First-principles data

Within r2SCAN molecular dynamics, one impact of a neutral 15 eV Ar atom on unterminated amorphous Al2O3 (perpendicular impact, aimed 0.79 Å laterally from an O atom lying 0.6 Å beneath the top and 0.88 Å from an Al atom 1.2 Å beneath the top, 0 K slab) (remark: not checked against measurements; one trajectory, not a mean; a learned potential made the glass) is found to have an angle of reflection θ_r of Ar relative to the normal of 48 ° and a scattering angle of reflected Ar relative to the incident direction of 132 °.